Computed values

We ran the study of adsorption in HSE06+D4 (starting from r2SCAN's structures) on the (22-1) surface of Zr5O2 [C2/c] and found that its adsorption energy ΔE_H calculated with HSE06+D4 is -1.54 eV.

When the (101) surface plane of TaNiSi [Pnma, no. 62] is calculated with the study of adsorption in HSE06+D4 (starting from r2SCAN's structures), the adsorption energy ΔE_H calculated with HSE06+D4 is -1.167 eV.

When the (001) surface plane of HfZr9In2 [P4/mmm, no. 123] is calculated with the study of adsorption in HSE06+D4 (starting from r2SCAN's structures), the adsorption energy ΔE_H calculated with HSE06+D4 is -1.16 eV, the HSE06-D4 adsorption energy of OH is -2.17 eV and the HSE06-D4 adsorption energy of H relative to that of OH is 1.01 eV.

We ran the study of adsorption in HSE06+D4 (starting from r2SCAN's structures) on the (10-11) surface plane of La2Pd5Au12 [R-3m, no. 166] and found that its adsorption energy ΔE_H calculated with HSE06+D4 is -0.48 eV, its HSE06-D4 adsorption energy of CO is -1.40 eV and its HSE06-D4 adsorption energy of H relative to that of CO is 0.93 eV.

When the (001) surface of HfNiBi [Pmma] is calculated with the study of adsorption in HSE06+D4 (starting from r2SCAN's structures), the adsorption energy ΔE_H calculated with HSE06+D4 is 0.40 eV, the HSE06-D4 adsorption energy of CO is -0.12 eV and the HSE06-D4 adsorption energy of H relative to that of CO is 0.52 eV.

We ran the study of adsorption in HSE06+D4 (starting from r2SCAN's structures) on the (010) surface plane of wurtzstannite Cu2CdGeS4 and found that its adsorption energy ΔE_H calculated with HSE06+D4 is 1.19 eV.

We ran the study of adsorption in HSE06+D4 (starting from r2SCAN+rVV10's structures) on the (101) surface plane of P2S7 [P-1, no. 2] and found that its adsorption energy ΔE_H calculated with HSE06+D4 is 0.87 eV.

We ran the study of adsorption in HSE06+D4 (starting from r2SCAN's structures) on the (001) surface plane of AlTiN2 [P4/mmm, no. 123] (remark: on one of two sides that nearly tie) and found that its adsorption energy ΔE_H calculated with HSE06+D4 is -0.70 eV, its HSE06-D4 adsorption energy of OH is -1.80 eV and its HSE06-D4 adsorption energy of H relative to that of OH is 1.09 eV.

We ran the study of adsorption in HSE06+D4 (starting from r2SCAN's structures) on the (100) surface plane of Zr2BN [I41/amd, no. 141] and found that its adsorption energy ΔE_H calculated with HSE06+D4 is -0.95 eV.

When the (110) surface plane of LiRh4Al3 [Im-3m, no. 229] is calculated with the study of adsorption in HSE06+D4 (starting from r2SCAN's structures), the adsorption energy ΔE_H calculated with HSE06+D4 is -0.83 eV, the adsorption energy ΔE_S calculated with HSE06+D4 is -2.118 eV and the difference in adsorption energies ΔE_ads(H) − ΔE_ads(S) from D4-corrected HSE06 is 1.29 eV.

We ran the study of adsorption in HSE06+D4 (starting from r2SCAN's structures) on the (110) surface plane of Na2NiP2 [Cmcm, no. 63] (remark: at this coverage) and found that its adsorption energy ΔE_H calculated with HSE06+D4 is 0.68 eV and its HSE06-D4 adsorption energy of H relative to that of CO is 0.96 eV.

We ran the study of adsorption in HSE06+D4 (starting from r2SCAN's structures) on the (001) surface plane of Sc4ZrNi2Bi [I4/mcm, no. 140] and found that its adsorption energy ΔE_H calculated with HSE06+D4 is -1.09 eV, its HSE06-D4 adsorption energy of CO is -4.02 eV and its HSE06-D4 adsorption energy of H relative to that of CO is 2.92 eV.